DFT results

| compound | space group | system | theory | remark | result |
|---|---|---|---|---|---|
| baddeleyite-type hafnium dioxide | - | P at the Hf position, net spin 1 μB at charge 0 and 0 μB at charge -1 | HSE06 | one charge is never the lowest (negative U); the host also self-traps holes; such values missed their lab check | emission width at 0 K (hole capture at charge -1) 0.56 eV |
| lead(II) telluride (PbTe) | Fm-3m, No. 225 | - | r²SCAN | - | Bader charge of Pb (on the site beside 6 Te) 0.77 e; Bader charge of Te (on the site beside 6 Pb) -0.77 e |
| 4H-carborundum | - | Mn at the Si position, 4H polytype, charge -1, spin 2, on the quasi-cubic site of Si, about Cs symmetry, nucleus: Si with 4 C at 1.87 to 1.91 Å, 3.1 Å from the atom with the most spin, mean of 3 alike | DD-PBE0 on HSE06 geometries | the isotropic part lacks core polarization | isotropic ²⁹Si hyperfine coupling a -9.08 MHz; axial ²⁹Si hyperfine coupling b (A∥ = a + 2b) -0.68 MHz |
| HfCl4 adsorbed on bare bixbyite Y2O3(111) | - | coverage 0.52 per nm², intact | ωB97M-V//r²SCAN+rVV10 | not checked against measurements; at best metastable, as a reacted form is lower in r2SCAN+rVV10 | adsorption energy (negative if bound) -4.02 eV |
| reaction MoCp2* + H* → Mo(Cp)* + CpH* on Si-terminated Mo3Si(110) | - | - | harmonic transition-state theory on RPBE//rev-vdW-DF2 | the saddle is only one stage's, and another may be higher; DFT didn't follow the whole path | log10 of the forward rate constant in s⁻¹ (200 °C, per site at unit coverages) 10.2; log10 of the forward rate constant in s⁻¹ (300 °C, per site at unit coverages) 10.8; log10 of the forward rate constant in s⁻¹ (400 °C, per site at unit coverages) 11.2; log10 of the backward rate constant in s⁻¹ (300 °C, per site at unit coverages) -3.1 |
| beta-Ga2O3 | C2/m | interstitial Mo | r²SCAN with HSE06 band edges | a lower state may be missing; an unsure finite-size correction | zero phonon line (electron capture at charge +5) 2.76 eV; relaxation energy (electron capture at charge +5) 0.89 eV; mean phonon energy (electron capture at charge +5) 81 meV; lower bound on the Huang Rhys factor (electron capture at charge +5) 11.1; classical barrier to nonradiative capture (electron capture at charge +5) 0.98 eV; emission width at 300 K (electron capture at charge +5) 0.66 eV |
| P63mc 4H-SiC with 6.25% N occupancy of the Si sublattice (3.0×10²¹ cm⁻³) | - | periodic array of neutral dopants, site beside 4 C (quasi-cubic), at the undoped r2SCAN lattice, site symmetry m, no spin-orbit coupling | LAK on r²SCAN geometries | not checked against measurements; another form is close in energy, and other methods may prefer it; the valence band edge is ill-defined | calculated mean energy of the minority-spin N p level in the gap (above the valence band edge) 1.89 eV; calculated bottom of the minority-spin N p level in the gap (above the valence band edge) 1.40 eV; calculated top of the minority-spin N p level in the gap (above the valence band edge) 2.31 eV; filling of the minority-spin N p level in the gap 0.0 %; share on N of the minority-spin N p level in the gap 40 % |
| low-density a-InGaZnO4 (ρ = 4.75 g/cm³) | - | In atom (bonded to 5 O at 2.03 to 2.32 Å), defect-free, quenched sample 4 | r²SCAN | such values missed their lab check, which had only other elements; a learned potential made the glass | quadrupole coupling C_Q of ¹¹⁵In 286 MHz; field-gradient asymmetry η 0.61 |